Computed values

Ca2SiO4 (Fd-3m)
functional: HSE06
lattice thermal conductivity along the most conductive direction at 300 K from the Boltzmann transport equation with HSE06: 8.06 W/mK